Computed values

- melt-quenched amorphous Zr-Nb-La-O (cation ratio Zr:Nb:La = 52:33:15): r2SCAN (remark: a learned potential made the glass) static dielectric constant 23.3
- melt-quenched amorphous Si21.7Y11.1Al6.7O41.1N19.4: r2SCAN+rVV10 (remark: a learned potential made the glass) density 3.581 g/cm³, Young's modulus 121 GPa, mean coordination of the cations 4.75, mean bond length 1.964 Å, formation energy -2.62 eV/atom
- amorphous Al52Mg25B23 oxide: r2SCAN with HSE06's shift (remark: a learned potential made the glass) theoretical Tauc gap 5.69 eV, refractive index at 633 nm 1.621
- melt-quenched amorphous Ba-doped HfO2 (15 cation % Ba): r2SCAN with HSE06's shift (remark: a learned potential made the glass) theoretical Tauc gap 5.56 eV, refractive index at 633 nm 2.010
- melt-quenched amorphous Ge-Ta-O (cation ratio Ge:Ta = 63:37): r2SCAN with HSE06's shift (remark: a learned potential made the glass) theoretical Tauc gap 5.04 eV, refractive index at 633 nm 1.827
- melt-quenched amorphous gallium-tellurium-selenium (29 at.% Ga, 63 at.% Te and 8 at.% Se): r2SCAN+rVV10 (remark: a learned potential made the glass) density 5.321 g/cm³, Young's modulus 24.8 GPa, mean coordination 2.92, mean bond length 2.662 Å, formation energy -0.225 eV/atom
- melt-quenched amorphous La-Zr-Hf-O (cation ratio La:Zr:Hf = 40:37:23): r2SCAN+rVV10 (remark: a learned potential made the glass) density 6.594 g/cm³, Young's modulus 114 GPa, mean coordination of the cations 6.45, mean bond length 2.271 Å, formation energy -3.73 eV/atom
- melt-quenched amorphous Ta-Hf-O (cation ratio Ta:Hf = 52:48): r2SCAN (remark: a learned potential made the glass) static dielectric constant 19.5
- melt-quenched amorphous Hf20.2Y14.5Zr3.4O47.6N14.2: r2SCAN with HSE06's shift (remark: a learned potential made the glass) theoretical Tauc gap 3.86 eV, refractive index at 633 nm 2.222
- melt-quenched amorphous Zn-Sn-Zr-O (cation ratio Zn:Sn:Zr = 41:40:19): r2SCAN (remark: a learned potential made the glass) static dielectric constant 15.8
- melt-quenched amorphous germanium-arsenic-sulfur (20 at.% Ge, 49 at.% As and 31 at.% S): r2SCAN with HSE06's shift (remark: a learned potential made the glass) refractive index at 1550 nm 3.185
- melt-quenched amorphous (Hf0.86Si0.14)O2: r2SCAN with HSE06's shift (remark: a learned potential made the glass) theoretical Tauc gap 5.67 eV, refractive index at 633 nm 1.995
- melt-quenched amorphous Zn-Hf-O (cation ratio Zn:Hf = 70:30): r2SCAN with HSE06's shift (remark: a learned potential made the glass) refractive index at 633 nm 2.015
- melt-quenched amorphous antimony-selenium-sulfur (43 at.% Sb, 51 at.% Se and 6 at.% S): r2SCAN with HSE06's shift (remark: a learned potential made the glass; this method failed a lab check: Tauc gap, between like materials) theoretical Tauc gap 1.18 eV
- amorphous Al73La27 oxynitride with 47% N: r2SCAN+rVV10 (remark: a learned potential made the glass) density 4.279 g/cm³, Young's modulus 132 GPa, mean coordination of the cations 4.74, mean bond length 2.106 Å, formation energy -2.39 eV/atom
- melt-quenched amorphous Si-Al-La-O (cation ratio Si:Al:La = 50:31:19): r2SCAN+rVV10 (remark: a learned potential made the glass) density 3.422 g/cm³, Young's modulus 75.7 GPa, mean coordination of the cations 4.66, mean bond length 1.937 Å, formation energy -3.20 eV/atom
- amorphous Sb40S32Se28: r2SCAN with HSE06's shift (remark: a learned potential made the glass; this method failed a lab check: Tauc gap, between like materials) theoretical Tauc gap 1.62 eV
- melt-quenched amorphous germanium-arsenic-tellurium (15 at.% Ge, 22 at.% As and 63 at.% Te): r2SCAN+rVV10 (remark: a learned potential made the glass) density 5.383 g/cm³, Young's modulus 20.7 GPa, mean coordination 2.57, mean bond length 2.656 Å, formation energy 0.0891 eV/atom
- melt-quenched amorphous germanium-antimony-tellurium (22 at.% Ge, 16 at.% Sb and 62 at.% Te): r2SCAN with HSE06's shift (remark: a learned potential made the glass; this method failed a lab check: Tauc gap, between like materials) theoretical Tauc gap 0.552 eV
- melt-quenched amorphous Ti-W-Nb-O (cation ratio Ti:W:Nb = 59:27:14): r2SCAN (remark: a learned potential made the glass) static dielectric constant 20.6
- melt-quenched amorphous Si:H (45 at.% H, density 1.691 g/cm³): r2SCAN+rVV10 (remark: a learned potential made the glass) Young's modulus 41.7 GPa, mean coordination 3.99, mean bond length 2.353 Å, formation energy 0.160 eV/atom, pressure 0.056 GPa
- melt-quenched amorphous Ga-doped TiO2 (22 cation % Ga): r2SCAN with HSE06's shift (remark: a learned potential made the glass) theoretical Tauc gap 4.11 eV, refractive index at 633 nm 2.286
- melt-quenched amorphous Hf32.8Al6.7O30.3N30.3: r2SCAN with HSE06's shift (remark: a learned potential made the glass) theoretical Tauc gap 3.43 eV, refractive index at 633 nm 2.405
- amorphous Hf76Ta19Si5 oxide: r2SCAN+rVV10 (remark: a learned potential made the glass) density 8.738 g/cm³, Young's modulus 125 GPa, mean coordination of the cations 6.10, mean bond length 2.059 Å, formation energy -3.53 eV/atom
- melt-quenched amorphous arsenic-tellurium-selenium (19 at.% As, 48.6 at.% Te and 32.4 at.% Se): HSE06 (remark: a learned potential made the glass) theoretical gap without tail states 1.49 eV
- melt-quenched amorphous Al23.9Hf10.5Si6.1O40.5N19: r2SCAN+rVV10 (remark: a learned potential made the glass) density 5.169 g/cm³, Young's modulus 163 GPa, mean coordination of the cations 4.76, mean bond length 1.917 Å, formation energy -2.65 eV/atom
- melt-quenched amorphous germanium-silicon-tellurium (50 at.% Ge, 13 at.% Si and 37 at.% Te): r2SCAN (remark: a learned potential made the glass) static dielectric constant 21.4
- melt-quenched amorphous Si-B-Zr-O (cation ratio Si:B:Zr = 62:23:15): r2SCAN (remark: a learned potential made the glass) static dielectric constant 5.39
- amorphous Ta45Al37Hf18 oxide: r2SCAN (remark: a learned potential made the glass) static dielectric constant 14.6
- amorphous Si75P11Mg8K6 oxide: r2SCAN (remark: a learned potential made the glass) static dielectric constant 4.49
- amorphous Sb31Ge18S41Se10: r2SCAN with HSE06's shift (remark: a learned potential made the glass; this method failed a lab check: Tauc gap, between like materials) theoretical Tauc gap 1.01 eV
- melt-quenched amorphous Ta-Nb-W-O (cation ratio Ta:Nb:W = 61:33:6): r2SCAN with HSE06's shift (remark: a learned potential made the glass) theoretical Tauc gap 4.21 eV, refractive index at 633 nm 2.095